trigonal Al5As3InP3 (P3m1), uniaxial strain ε = -2.25% along [11-20] by r²SCAN => electron effective mass 0.33 electron masses